First-principles data

HgO$_{6}$Ta$_{2}$ (P4$_{2}$/mnm), +3% equibiaxial strain in (001), other strain components zero
functional: PBEsol
elastic strain energy: 24.42 meV per atom
mean in-plane stress (negative in compression): 10.17 GPa

gamma-HZr (P4$_{2}$/mmc), +1.6% equibiaxial strain in (001), other strain components zero
functional: PET-MAD-S 1.6 (machine-learned potential)
elastic strain energy: 4.128 meV per atom
mean in-plane stress (negative in compression): 3.063 GPa

Cu$_{4}$MgTa (F$\bar{4}$3m), +0.75% biaxial strain parallel to (001)
functional: PET-MAD-S 1.6 (machine-learned potential)
elastic strain energy: 0.796 meV per atom
mean in-plane stress (negative in compression): 1.255 GPa

Cl$_{6}$Mg$_{2}$Pb (P$\bar{3}$1m), [1$\bar{1}$00], [11$\bar{2}$0] shear strain component = +1.12%
functional: PET-OMAD-S (machine-learned potential)
elastic strain energy: 0.146 meV per atom
shear stress: 0.171 GPa